rSCAN gives Cs2RbScF6 (space group Fm-3m) (remark: doubtful: it includes the strain energy of another functional's geometry) an energy of mixing from Cs3ScF6 and Rb3ScF6 in the Fm-3m structure of -40.84 meV/atom.